{"compound": "CaPd₁₂ intermetallic", "space_group": "P6/mmm", "system": "Ni_{Pd} center (10-fold site), 1 in 36", "method": "HSE", "average DOS within approximately ±0.4 eV of the Fermi level [states/eV per atom]": 0.588, "spin polarization near E_F [%]": -44.93, "largest atomic spin magnetic moment [μ_B]": 1.529}
{"compound": "indium gallium aluminum arsenide (In₂GaAl₂As₅)", "space_group": "C2", "system": "(100) facet, 4.6 Å film", "method": "GGA-PBEsol", "surface formation energy [J m⁻²]": 1.0}
{"compound": "TiIrCuAl intermetallic", "space_group": "F4̄3m", "system": "(110) facet, 8.5 Å film", "method": "r2SCAN+D3(BJ)-ATM", "workfunction [eV]": 4.4}
{"compound": "RuSn₂ intermetallic", "space_group": "I4/mcm", "system": "Pd_{Ru} center, 1 in 8", "method": "r²SCAN", "average DOS within approximately ±0.4 eV of the Fermi level [states/eV per atom]": 0.531}
{"compound": "Sr₃Mg₂Al₄ intermetallic", "space_group": "C2/m", "method": "HSE", "remark": "doubtful: it includes the strain energy of another functional's geometry", "formation energy [eV atom⁻¹]": -0.1}
{"compound": "titanium chromium carbide (TiCrC)", "space_group": "R3m", "method": "GGA-PBEsol", "average DOS within approximately ±0.4 eV of the Fermi level [states/eV per atom]": 0.853}
{"compound": "Mg6Si3Ge", "space_group": "Amm2", "method": "r²SCAN", "volume per atom [Å^3/atom]": 19}
{"compound": "Zr₄Zn₃Al intermetallic", "space_group": "P4/mmm", "system": "(110) facet, 4.3 Å film", "method": "optPBE-vdW", "remark": "doubtful: it includes the strain energy of another functional's geometry", "surface formation energy [J m⁻²]": 1.7}
{"compound": "Y₅RuCu₄ intermetallic", "system": "(110)-oriented film, about 7 Å thick, with Ag for the outermost Cu", "method": "GGA-PBEsol", "average nearest-neighbor distance ⟨d_NN⟩ [Å]": 2.908, "thickness between the outermost atoms [Å]": 5.027, "distance from a substituted site to the nearest host atom in the film [Å]": 2.936}
{"compound": "V3Co", "space_group": "Pm-3n", "method": "HISS", "remark": "doubtful: the average over energy may be far from the value at the Fermi level itself, and can even change the other way", "average DOS within approximately ±0.4 eV of the Fermi level [states/eV per atom]": 0.469}
{"compound": "Hf₃Pt₂NiAl₃ intermetallic", "space_group": "P31m", "system": "Pt_{Hf} (q = 0) center, 27-atom cell", "method": "HISS", "average DOS within approximately ±0.4 eV of the Fermi level [states/eV per atom]": 0.327}
{"compound": "platinum zinc silicide (Pt₂ZnSi₂)", "space_group": "C2/m", "system": "Ge_{Si} center, 8.33% Ge", "method": "HISS", "average DOS within approximately ±0.4 eV of the Fermi level [states/eV per atom]": 0.198}
{"compound": "ZnSiSbAs", "space_group": "I212121", "method": "r²SCAN", "formation energy [eV atom⁻¹]": -0.1}
{"compound": "rocksalt lead monoselenide", "system": "Li_{Pb} center, 1 in 16", "method": "r2SCAN+SOC", "remark": "doubtful: it includes the strain energy of another functional's geometry", "substitution energy [eV]": -0.5}
{"compound": "(110) C54 titanium disilicide surface", "space_group": "Fddd", "system": "8.2 Å film", "method": "optB88-vdW", "workfunction [eV]": 4.2, "observed": "TiSi2 (Fddd): work function = 4 eV (approximate mid-value of reported values)"}
{"compound": "SrLa₃Zn₂ intermetallic", "space_group": "P4/mmm", "system": "Cu_{Zn} center, 1 in 8", "method": "r²SCAN", "remark": "doubtful: the cells may be in different spin or electronic states, so their differences needn't come from the stated change", "unit cell dimension a [Å]": 3.824, "length of lattice vector c [Å]": 13.53, "mean dopant-site bond length (CN = 13) [Å]": 3.433, "ΔV_atom/V_atom [%]": -0.446}